DFT results

compound & space group & case & functional & isotropic ¹³C hyperfine coupling a [MHz] & axial ¹³C hyperfine coupling b (A∥ = a + 2b) [MHz] & net spin on the atom (in its Voronoi cell) [electrons] \\
\hline
4H-SiC & P63mc & Os on Si's site, 4H polytype, charge +2, spin 1, on the quasi-cubic site of Si, about C3v symmetry, nucleus: C with 4 Si at 1.87 to 1.90 Å, 3.64 Å from the atom with the most spin, mean of 6 alike & DD-PBE0 on HSE06 geometries & 1.23 & 0.56 & 0.006 \\